Calculations on H interstitial defect in the vicinity of the orthorhombic HfO2(100)/a-SiO2 interface (on the a-SiO2 side, 1.9 Å from interface 1, bonds: 1 O at charge +1, 1 Si at charge -1) with HSE06 (remark: one site in one model; its depth differs with its charge) yield a net spin moment (charge state -1) of 0.00 μB, a length of the H atom's shortest bond, to Si (charge state -1) of 1.480 Å and an intrinsic atomic orbital (IAO) charge of the H atom (charge state -1) of -0.16 e.
With r2SCAN, we obtain for an O atom (bonded to 1 In and 2 Ga; 2.54 Å from the defect) at interstitial H (charge +1; as a hydroxyl; nearest metals Ga at 2.4 Å, In at 2.6 Å, Ga at 2.8 Å, Ga at 2.9 Å and In at 3.0 Å) in amorphous oxide of In and Ga in the atomic ratio 2:1 (remark: not checked against measurements; a learned potential made the glass; without the cell's charged background, about 0.2 eV higher per unit of positive charge; with the core hole its sign may differ) an initial-state O 1s binding-energy shift (relative to its element's mean in the defect-free film) of 0.05 eV and an initial-state O 1s binding-energy shift (relative to the same atom without the defect) of 0.04 eV.
Calculations on an O atom (neighbours Ga at 1.88 Å (which has 4 O), In at 2.16 Å (5 O), In at 2.19 Å (3 O), In at 2.40 Å (6 O); 2.51 Å from the defect) at an O vacancy holding two H (charge 0; as two H on metals; the missing O was bonded to 2 In and 1 Ga; nearest metals In at 1.8 Å, Ga at 2.0 Å, In at 2.9 Å, Zn at 3.1 Å and In at 3.3 Å) in amorphous In-Ga-Zn-O (In:Ga:Zn = 3:1:1) with LAK on r2SCAN geometries (remark: such values missed their lab check; a learned potential made the glass; includes a lasting rearrangement of the glass; the sign means little, as η is near 1) yield a quadrupole coupling C_Q of ¹⁷O of 2.19 MHz and a field-gradient asymmetry η of 0.77.
With HSE06, we obtain for an Os atom occupying an In lattice site in bixbyite indium(III) oxide [Ia-3, #206] (charge +1, spin 1, on the In site with 6 O at a mean 2.18 Å, about Ci symmetry, nucleus: In with 6 O at 2.12 to 2.29 Å, 3.35 Å from the atom with the most spin, mean of 2 alike) (remark: the isotropic part lacks core polarization) a principal ¹¹⁵In hyperfine value (smallest in size) of 106 MHz, a principal ¹¹⁵In hyperfine value (middle in size) of 106 MHz and a principal ¹¹⁵In hyperfine value (largest in size) of 116 MHz.
With LAK on r2SCAN geometries, we obtain for a Zn atom (bonded to 3 O; to 4 O without the defect; 2.53 Å from the defect) at an O vacancy with one H 3.4 Å away (charge -1; as H on metal; the missing O was bonded to 2 In, 1 Ga and 1 Zn; the metals nearest to the vacant site are In at 1.5 Å, In at 1.8 Å, In at 2.6 Å, In at 2.8 Å and Ga at 3.4 Å) in amorphous In-Ga-Zn-O (In:Ga:Zn = 2:3:1) (remark: such values missed their lab check; a learned potential made the glass; metals trap two of the electrons, and in HSE06 such forms are almost never as stable as charge +1) a quadrupole coupling C_Q of ⁶⁷Zn of 51.0 MHz.
Calculations on the reaction Sr-O + HCl → Sr-Cl + H-O of one molecule with one Sr-O bond in SrTiO3 (amorphous) (for one 2.66 Å bond chosen for a low-energy transition state, attacked Sr bonded to 7 O, leaving O bonded to 1 Ti and 3 Sr at 81°, 107° and 136° to that bond) with r2SCAN+rVV10 (remark: this method missed its lab check on reaction energies; a learned potential made the glass; other bonds change too; the search is unsure in glasses with a metal; the molecule falls apart with no barrier) yield a free energy of reaction (each gas at 1 bar, 25 °C) of -1.41 eV, a free energy of reaction (each gas at 1 bar, 400 °C) of -0.82 eV and a free energy of reaction (each gas at 1 bar, 900 °C) of -0.06 eV.
With r2SCAN, we obtain for a Zn atom (bonded to 4 O; 3.48 Å from the defect) at an O vacancy with one H 2.8 Å away (charge -1; as H on metal; the missing O was bonded to 2 Ga and 1 Zn; the metals nearest to the vacant site are Ga at 1.5 Å, Zn at 1.9 Å, Ga at 2.1 Å, Zn at 3.3 Å and Ga at 3.4 Å) in amorphous oxide of Ga and Zn in the atomic ratio 1:1 (remark: not checked against measurements; a learned potential made the glass; metals trap two of the electrons; without the cell's charged background, about 0.2 eV higher per unit of positive charge; with the core hole its sign may differ) an initial-state Zn 1s binding-energy shift (relative to its element's mean in the defect-free film) of -0.19 eV and an initial-state Zn 1s binding-energy shift (relative to the same atom without the defect) of 0.15 eV.
Calculations on CH2CHC(ads) → CHCHC(ads) + H(ads) on Al-terminated D023-ZrAl3(110) with optB88-vdW//rev-vdW-DF2 (remark: the same calculation in rev-vdW-DF2 missed its lab check) yield an activation barrier from the adsorbed reactant of 1.34 eV.